First-principles data

| crystal | space group | system | theory | remark | result |
|---|---|---|---|---|---|
| C22H8NiO6S12 | P21/c | - | HSE06+D3(BJ) | - | computed smallest valence-to-conduction band gap at the same k-point 0.846 eV |
| cubic strontium aluminum niobate (Sr2AlNbO6) | No. 225 | (001)-plane biaxial strain: -1.5% | AM05 | doubtful | directionally averaged hole effective mass (harmonic mean) 1.141 mₑ |
| tetragonal USbTe | No. 129 | - | PET-OMat-S (machine-learned potential) | - | ΔHf -0.55 eV per atom |
| tetragonal lithium cesium tungstate (CsLiWO4) | No. 82 | - | GGA-PBEsol | doubtful: the cell is unstable against strain in DFT | stiffness matrix element C11 36.32 GPa; stiffness matrix element C12 15.73 GPa; stiffness matrix element C13 19.91 GPa; stiffness matrix element C33 30.96 GPa; stiffness matrix element C44 -70.83 GPa |
| trigonal CuAuNiSn2 | No. 156 | - | LAK | - | density of electronic states g(E) within roughly 0.2 eV on either side of the Fermi level 0.298 states/eV per atom |
| Ti4Ru2NiAl9 | P4mm | - | GGA-PBEsol | - | density of electronic states g(E) within roughly 0.4 eV on either side of the Fermi level 0.693 states/eV per atom; Hill-averaged shear modulus GH 68.89 GPa; polycrystalline Young's modulus (Hill) 177.4 GPa; stiffness matrix element C11 210.9 GPa; stiffness matrix element C12 94.19 GPa; stiffness matrix element C13 114.4 GPa |
| L12 titanium trialuminide | - | - | EAM (force field) | - | average volume per atom 16.6 A^3/atom |
| orthorhombic TaV2Si6 | No. 21 | - | r2SCAN meta-GGA | - | density of electronic states g(E) within roughly 0.2 eV on either side of the Fermi level 0.444 states/eV per atom |
| Sr2MgGa2As4 | C2/m | - | MACE-MPA-0 (machine-learned potential) | without LO-TO splitting | highest optical phonon frequency at Γ 226 cm⁻¹ |
| rhombohedral Pd3Al2Sn3 | No. 166 | - | SOGGA11 | - | computed band gap 0.00 eV |
| C10H8Br2Fe | P21 | at 2 GPa | r²SCAN+D3(BJ) | - | maximum first-shell bond length around bromine 1.876 Å; relative change in volume ΔV/V0 -11.26 % |
| YCuTe2 | C2/m | - | GGA-PBEsol | doubtful: the gap is so narrow that the bands may be inverted | directionally averaged hole effective mass (harmonic mean) 0.247 mₑ |
| monoclinic Co3Ni2Cu2 | No. 12 | - | GGA-PBEsol | - | average volume per atom 10.6 A^3/atom |
| monoclinic Al8N2AsP3Sb2 | No. 5 | fixed Ga8N2AsP3Sb2 cell | GGA-PBEsol | - | computed band gap 0.73 eV |
| HfZr2Pt4Bi4 | I-42m | on the lattice of HfZr2Pt4Sb4 | HSEsol | - | computed smallest valence-to-conduction band gap at the same k-point 1.411 eV |
| cubic ordered PuAs0.75P0.25 | No. 221 | - | rev-vdW-DF2 | - | average volume per atom 23.9 A^3/atom |
| monoclinic ordered Si0.5Ge2.5N4 | No. 6 | [001], [010] shear strain component = +5.4% | DFT-LDA | - | electron effective mass 0.31 mₑ |
| tetragonal Pt5Ni4Co | No. 123 | - | PET-OMat-S (machine-learned potential) | - | average volume per atom 13.3 A^3/atom |
| rhombohedral Pr2CoCrO6 | No. 148 | - | r2SCAN meta-GGA | doubtful: the cell isn't fully relaxed | ΔHf -2.78 eV per atom |
| tetragonal Hf6ZrTiO2 | No. 123 | - | SevenNet-l3i5 (machine-learned potential) | - | Hill-averaged shear modulus GH 40.85 GPa; polycrystalline Young's modulus (Hill) 110.0 GPa; stiffness matrix element C11 171.6 GPa; stiffness matrix element C12 110.1 GPa; stiffness matrix element C13 91.42 GPa; stiffness matrix element C33 154.6 GPa |
| Ag2Bi2ZrO4Se2 | I4/mmm | - | GGA-PBEsol | - | directionally averaged hole effective mass (harmonic mean) 0.535 mₑ; median of the optical transition energies 3.907 eV |
| rhombohedral MgZn3S3Te | No. 160 | - | r2SCAN meta-GGA | - | ΔHf -0.90 eV per atom |
| Sb2InSn | P4/mmm | - | r²SCAN+D3(BJ) | - | ΔHf -0.03 eV per atom |
| Cs2RuI6 | Fm-3m | - | MACE-MPA-0 (machine-learned potential) | - | lowest ω_opt(Γ) (< 0 if imaginary) 15.46 cm⁻¹ |
| monoclinic InHfTi2N4 | No. 10 | - | r2SCAN meta-GGA | - | average volume per atom 10.9 A^3/atom |
| cubic MnNi15 | No. 221 | fixed MnFe15 cell | GGA-PBEsol | - | total magnetic moment per atom 0.64 μ_B/atom |
| Mo3WSe8 | R3m | - | HSE06+D3 | - | computed band gap 1.49 eV |
| Nb2MoReSe8 | P3m1 | - | r²SCAN+rVV10 | - | average volume per atom 21.4 A^3/atom |
| tetragonal TiAu2Al | No. 123 | - | PBEsol+SOC | - | computed band gap 0.00 eV |
| tetragonal Ag8Ge | No. 139 | - | PET-OMAD-S (machine-learned potential) | - | stiffness matrix element C44 42.63 GPa; VRH Poisson's ratio 0.368; longitudinal acoustic velocity (polycrystalline average) 3.774 km/s; transverse acoustic velocity vT in polycrystalline form 1.727 km/s; θD from elastic constants 226.7 K |
| trigonal InGa2TeSe2 | No. 156 | (0001)-plane biaxial strain: -1% | HSE06+D3 | - | average volume per atom 28.2 A^3/atom |
| triclinic C16H4I4N4 | No. 2 | - | HSE06+D3 | - | computed smallest valence-to-conduction band gap at the same k-point 2.207 eV; directionally averaged hole effective mass (harmonic mean) 1.069 mₑ |